First-principles data

BiSbSSeTe (C2/m) | r²SCAN+D3(BJ) | mean interatomic distance between antimony and its 6 nearest neighbouring atoms 2.915 angstrom | mean interatomic distance between bismuth and its 6 nearest neighbouring atoms 2.939 angstrom
triclinic Bi2Sb4Se9 (P-1) | HSE06+D3 | mean interatomic distance between antimony and its 6 nearest neighbouring atoms 2.884 angstrom
monoclinic Mn4PSb2As (Pm) | DFT-PBEsol | mean interatomic distance between antimony and its 6 nearest neighbouring atoms 2.568 angstrom